Computed values

GGA-PBEsol predicts that Sr2HfTiO6 (space group Pmm2) has an effective mass of electrons of 1.49 m0.
GLLB-SC predicts that In2AlP3 (space group P3m1) (uniaxial [0001] strain of +0.8%) has an effective mass of electrons of 0.12 m0.